Relaxed structures from a DFT study of the gas-phase protolysis IrCl3 + H2O2 → Ir(OOH)Cl2 + HCl

They can include metastable forms and fragments. Learned potentials proposed many of the starting structures.

A free molecule (2 Cl, 1 H, 1 Ir and 2 O atoms, triplet), relaxed in ωB97X-D3(BJ):
6
pbc="F F F"
Ir -0.077 0.512 0.306
Cl 0.248 2.413 -0.744
Cl -1.258 1.111 2.063
O 0.077 -1.393 0.501
O 0.807 -1.152 -0.719
H 0.203 -1.491 -1.407

A free molecule (2 Cl, 1 H, 1 Ir and 2 O atoms, singlet), relaxed in ωB97X-D3(BJ):
6
pbc="F F F"
Ir 0.639 0.685 -0.197
Cl 2.747 0.156 -0.108
Cl 0.016 1.584 -2.08
O -0.519 0.041 0.985
O -0.963 -1.303 0.758
H -1.919 -1.164 0.642

The reactants' complex (3 Cl, 2 H, 1 Ir and 2 O atoms, triplet), relaxed in ωB97X-D3(BJ):
8
pbc="F F F"
Ir 0.809 0.147 -0.58
Cl 1.585 -0.239 1.511
Cl 2.764 0.808 -1.301
Cl -0.224 0.651 -2.507
O -1.473 -0.429 1.417
H -0.583 -0.426 1.845
O -1.079 -0.485 0.043
H -1.799 -0.026 -0.428
